Compound	Space group	Case	Functional	Remark	Result
intermetallic Ti₂CuAl	Pmmm	-	DFT-LDA	-	electronic density of states near the Fermi level (within about 0.4 eV) 0.968 states/eV per atom
intermetallic TiNi₂Al₃	P3̄m1	neutral V_Ni center, supercell of 24 atoms	GGA-PBE	-	electronic density of states near the Fermi level (within about 0.4 eV) 0.755 states/eV per atom
potassium titanium oxide (KTiO₃)	Pmm2	-	GGA-PBEsol	-	electronic density of states near the Fermi level (within about 0.4 eV) 0.530 states/eV per atom
intermetallic Hg₃Li	P6₃/mmc	neutral V_Hg center, supercell of 24 atoms	GGA-PBE	-	electronic density of states near the Fermi level (within about 0.4 eV) 0.320 states/eV per atom
MoSe₃TaTe	P3m1	Sb_Se center (site 2 of 3), doped with 16.7% antimony	DFT-LDA	-	electronic density of states near the Fermi level (within about 0.4 eV) 0.392 states/eV per atom
PtNiS2	R3m	-	DFT-LDA	-	electronic density of states near the Fermi level (within about 0.4 eV) 0.567 states/eV per atom
intermetallic PtCuAl₄	I422	-	RPBE	-	electronic density of states near the Fermi level (within about 0.4 eV) 0.360 states/eV per atom
strontium tungsten chromium oxide (Sr₂WCrO₆)	P4/mmm	-	GGA-PBE	-	electronic density of states near the Fermi level (within about 0.4 eV) 0.223 states/eV per atom; spin polarization near EF 5.18 %; maximum spin magnetic moment on a single atom 2.315 μB
S₃SnTeTi	P3m1	neutral Teᵢ center, supercell of 24 atoms	rSCAN	-	electronic density of states near the Fermi level (within about 0.4 eV) 0.331 states/eV per atom
intermetallic Be₄CuZn	F4̄3m	neutral V_Cu center, supercell of 48 atoms	PBE+D3	-	electronic density of states near the Fermi level (within about 0.4 eV) 0.160 states/eV per atom
ordered In₀.₅Ga₀.₅Se	P4/mmm	Sb_Se center (next to 2 Ga and 4 In), 1 out of 16	DFT-LDA	-	electronic density of states near the Fermi level (within about 0.4 eV) 0.368 states/eV per atom
TaNbAl6	C2/m	neutral Al vacancy (next to 8 Al, 2 Nb and 2 Ta), 24-atom cell	GGA-PBE	-	electronic density of states near the Fermi level (within about 0.4 eV) 0.359 states/eV per atom
CuGaGe₂O₆	R3	In_Ge center (site 1 of 2), 1 out of 8	DFT-LDA	-	electronic density of states near the Fermi level (within about 0.4 eV) 0.182 states/eV per atom
B2 AlIr	-	-	r²SCAN	doubtful	electronic density of states near the Fermi level (within about 0.4 eV) 0.234 states/eV per atom
6R-CaSi₂	-	-	DFT-LDA	-	electronic density of states near the Fermi level (within about 0.4 eV) 0.198 states/eV per atom
tungsten molybdenum chromium nitride (WMo₂CrN₄)	P3m1	neutral V_Mo center (site 2 of 2), supercell of 32 atoms	GGA-PBE	doubtful	electronic density of states near the Fermi level (within about 0.4 eV) 0.521 states/eV per atom